Computed values

Compound & Symmetry & System & Method & Result \\
\hline
orthorhombic Ta₂Mo₃Co₃ & Amm2 & - & PET-OMat-S (machine-learned potential) & heat of formation 0.13 eV/atom \\
monoclinic InZnSiN₃ & Cc & - & GW (G₀W₀@PBE) & calculated Eg^dir 2.983 eV \\
monoclinic tellurium & C2/m & - & DFT (r2SCAN) & shortest Te nearest-neighbor distance 3.042 Å \\
Y2HfTiO7 & Cm & -3% biaxial strain in the (010) plane & DFT (PBEsol) & calculated bandgap 4.07 eV \\